Computed values

Crystal; Case; Method; Remark; Result
non-crystalline In2O3; reaction In-O + HCl → In-Cl + H-O of one molecule with one In-O bond, at one 2.33 Å bond picked for a low transition state, with the attacked In bonded to 6 O, and the leaving O to 4 In at angles of 105°, 120° and 134° to the bond, before the molecule comes; r²SCAN+rVV10; a learned potential made the glass; "Bader charge of the attacked In 1.94 e; Bader charge of the leaving O -1.29 e"
non-crystalline InGaZnO4; reaction In-O + NH3 → In-NH2 + H-O of one molecule with one In-O bond, at one 2.12 Å bond picked for a low transition state, with the attacked In bonded to 6 O, and the leaving O to 1 Zn and 2 In at angles of 116° and 138° to the bond, at the transition state; r²SCAN+rVV10; "a learned potential made the glass; other bonds change too"; "Bader charge of the attacked In 1.92 e; Bader charge of the leaving O -1.31 e; Bader charge of the molecule's N -1.39 e; Bader charge of the transferred H 0.60 e"